First-principles data

| Crystal | Symmetry | System | Method | Result | expt. |
|---|---|---|---|---|---|
| lanthanum yttrium oxide | C2/m, No. 12 | (001) surface, 5.7 Å thick film | LDA | average nearest-neighbour interatomic distance 2.235 angstrom; film thickness (nucleus to nucleus) 4.603 angstrom; shortest interatomic contact 2.208 angstrom | - |
| V3RuCo2Si3 | Imm2 | (100) surface, 5.8 Å film | MACE-MPA-0 (machine-learned potential) | surface energy σ 1.56 J m⁻² | - |
| Ta₂Nb₃N₅ | P6̄m2, No. 187 | Vac_N× (site 1 of 3), 40 atoms per supercell | r2SCAN+D3(BJ)-ATM | density of states within about 0.4 eV of the Fermi energy 0.161 states/eV per atom | - |
| δ-titanium nitride | - | (110) surface, 4.5 Å thick film | PBE | work function Φ 3.21 eV | TiN (Fm-3m): work function = 4.7 eV |
| InGaN₂ | P3m1, No. 156 | (112̄0) surface, 6.7 Å thick film | PBEsol | surface energy σ 1.40 J m⁻² | - |
| Nb₂WMoSe₈ | Pmm2, No. 25 | - | r2SCAN+rVV10 | density of states within about 0.4 eV of the Fermi energy 0.486 states/eV per atom | - |
| InAlP₂ | P4̄m2, No. 115 | (100) surface, 6.0 Å thick film | HSE06@PBE | computed band gap 1.14 eV | Al0.5In0.5P (alloy, F-43m): smallest direct gap = 2.61 eV (film, 6e+17 carriers per cm³, p-type cladding layer in laser structure, photoreflectance) |
| Rb₂ClBr | P4/mmm, No. 123 | - | PBE | a-axis length 4.098 angstrom; c 8.203 angstrom; calculated density 3.451 g/cm^3; average nearest-neighbour interatomic distance 3.531 angstrom; shortest interatomic contact 3.511 angstrom | - |